DFT results

cristobalite-type GeO$_{2}$ [P4$_{1}$2$_{1}$2], Be dopant on a Ge site, sublattice concentration 1/8 | MGGAC | net spin moment of the cell 2 μB | largest spin moment on one atom 0.444 μB
L10 VIr [P4/mmm] | r²SCAN+D3(BJ)-ATM | density of states within about 0.2 eV of the Fermi level 1.035 states/eV per atom | mean Fermi velocity 4.553 10⁵ m/s
TaIr [I41/amd], (101) surface, 10.6 Å film | mBEEF (remark: doubtful: it includes the strain energy of another functional's geometry) | surface energy 3.2 J/m2
MgSn$_{4}$Se$_{5}$ [C2/m], Bi dopant on a Sn site (site 2 of 2), sublattice concentration 1/12 | r²SCAN+rVV10 | substitution energy 0.8 eV
Sr2FeMoO6 [I4/m], Nb substituting for Mo, 1 in 4 | HSE (remark: doubtful: it includes the strain energy of another functional's geometry) | substitution energy -3.3 eV
Ta$_{4}$W$_{4}$Mo$_{3}$ [C2/m], (110) face, 8.9 Å thick film | MGGAC | density of states within about 0.2 eV of the Fermi level 0.718 states/eV per atom
HfAu$_{2}$In [Fm$\bar{3}$m], Cd dopant on an In site, sublattice concentration 1/8 | PET-OMat-S (machine-learned potential) | substitution energy -0.2 eV
Ga2S2Te [I41md] | GGA-PBEsol | volume 25 Å³/atom
cubic Laves phase CePt$_{2}$, La dopant on a Ce site, 25% La doping | GGA-PBEsol | lattice constant a 7.680 Å | mean distance from the doped site to its 16 nearest neighbours 3.231 Å | change in volume per atom 1.001 %
2H-NbS2 [P63/mmc], Cl substituting for S, 1 in 16 | rVV10 (remark: doubtful: the cells may differ in a second way, such as a distortion that only some of them made, so their differences needn't come from the stated change) | density of states within about 0.4 eV of the Fermi level 0.637 states/eV per atom
ordered PbS$_{0.2}$Se$_{0.6}$Te$_{0.2}$ [Cm], (010) face, 8.7 Å thick film | r²SCAN+SOC (remark: doubtful: it includes the strain energy of another functional's geometry) | surface energy 0.2 J/m2
K2VBr6 [C2/m], (001) surface, 17.8 Å film | r²SCAN | surface energy 0.1 J/m2